Simulation summary

a free-standing (111) film of 5 cation layers cut from cubic P-43m HfO2, in-plane lattice relaxed, with areas as cut, bare, held to its symmetry / LDA on r2SCAN+rVV10 geometries (remark: not checked against measurements) / energy of the parent bulk crystal relative to the bulk monoclinic (P21/c) phase 127.7 meV per cation
a free-standing (111) film of 3 cation layers cut from polar orthorhombic (Pca21) ZrO2, polar axis c, bare / PBEsol on r2SCAN+rVV10 geometries (remark: not checked against measurements) / energy of the parent bulk crystal relative to the bulk monoclinic (P21/c) phase 52.3 meV per cation / difference in vacuum energy level, positively poled face minus negatively poled face -0.71 eV
a free-standing (001) film of 6 cation layers cut from polar orthorhombic (Pca21) Hf0.5Zr0.5O2, polar axis c, Hf and Zr in alternate planes, with 3 H2O taken up on each face per 26 Å² cell, faces named by its polarization as cut / PBEsol on r2SCAN+rVV10 geometries (remark: not checked against measurements) / energy of the parent bulk crystal relative to the bulk monoclinic (P21/c) phase 55.8 meV per cation